Simulation summary

Compound & System & Theory & Remark & Result \\
\hline
phosphorus at the coincidence-lattice interface of iridium (111) with the nitrogen-terminated (111) face of TiN & solute on the most compressed Ir site, one per 1.02 nm², 16:13 cell match, 13.9° rotation, TiN strain 0.8% and 0.8% & r2SCAN meta-GGA & not checked against measurements; an idealized interface, with no sites tried inside the TiN & E_seg relative to a substitutional site in bulk Ir (negative if bound) -1.38 eV \\
gaseous IrCl(CO)2 & - & PBE0-D3(BJ) & - & Ir-Cl bond distance, center to ligand 2.210 angstrom; Ir-C bond distance, center to ligand 1.811 angstrom; intrinsic atomic orbital charge on the central Ir 0.45 e; Bader partial charge on the Ir centre 0.64 e \\